DFT results

Compound & Symmetry & Case & Functional & Remark & Result \\
\hline
SiO$_{2}$(101) (α-cristobalite, single SiOH: 4.9 nm⁻²) & - & surface O atom (bonded to H and Si, and to Hf of the adsorbate; level with the adsorbate-free surface's top heavy atom) beside reacted Hf(OiPr)4 (turned into C12H29HfO4 (with H from the slab, on O)), areal coverage of 0.61 per square nanometer & r2SCAN on r2SCAN+rVV10 geometries & other products may be lower & net Bader charge of the oxygen atom in the ground state -1.46 e; O Bader charge (core-hole state, incl. hole charge) -0.87 e \\
Ni vacancy on Ni/Si-terminated δ-Ni2Si(001) & - & unreconstructed, termination with the lowest surface energy & RPBE + transition-state theory with r2SCAN vibrations & the same calculation in r2SCAN missed its lab check on pure metals' adatoms; a lower form of the defect may exist; this ideal face wouldn't be stable in equilibrium & lg D$_{defect}$ (D in cm²/s, 300 °C, along [010]) -8.2; log10 of the mass-transfer surface diffusivity δ$_{s}$·D$_{s}$ in cm^3/s along [010] at 100 °C, stoichiometric composition -25.5; log10 of the mass-transfer surface diffusivity δ$_{s}$·D$_{s}$ in cm^3/s along [010] at 300 °C, stoichiometric composition -20.4; log10 of the mass-transfer surface diffusivity δ$_{s}$·D$_{s}$ in cm^3/s along [010] at 400 °C, stoichiometric composition -19.0 \\
amorphous Si$_{3}$N$_{4}$ film surface with NH$_{2}$ and NH site densities of 4.3 and 4.3 nm⁻², respectively & - & reaction [CHO2]* + MoCl5 → Cl* + [CHO2]MoCl4 at a full inhibitor layer of HCOOH (bound by HCOOH + NH2* → CHO2* + NH3; 4.3 per nm²), in-plane cell area 1.16 nm² & r2SCAN+rVV10 & one patch of a glass that a learned potential made; the slab has a lower form & reacting Mo···O separation at the transition state 2.11 Å; reacting Cl···Si separation at the transition state 2.38 Å; reacting Mo···Cl separation at the transition state 2.41 Å; reacting O···Si separation at the transition state 2.08 Å \\
ZnInGaO$_{4}$ & R3m & Zn-site Fe, ordered structure, charge state +2, 4 unpaired electrons & PBEsol (partly with r2SCAN force constants) + T-matrix & not checked against measurements; the defect's scattering is probably a little low; a weak resonance can come from the cell's size; leaves out scattering by the defect's spin or reorientation; the real, disordered material conducts heat much less well & resonance frequency for phonon scattering 2.0 THz \\